Sr2ZnTaO6 (space group C2/m) was studied in r2SCAN, where its N(E_F) with SOC equals 0.36 per eV per atom.

Within r2SCAN, YPd3Cu2 (space group P6/mmm) is found to have a product of resistivity and electron mean free path along the least favourable axis of 15.8 ×10⁻¹⁶ Ω m².

RbKCdBr4 (space group P21/m) was studied in r2SCAN+rVV10, where its first-neighbor distance r(Cd–Br) equals 2.58 Å, its first-neighbor distance r(K–Br) equals 3.29 Å and its first-neighbor distance r(Rb–Br) equals 3.36 Å.

Within r2SCAN + spin-orbit coupling, C8H2Cl2O4Zn (space group P21/c) is found to have a hole-band spin splitting of 0.00 meV, a spin-splitting parameter α of the valence band of 0.00 eV Å, a spin splitting Δ_CB of 0.00 meV and a spin-splitting strength α in the conduction band of 0.00 eV Å.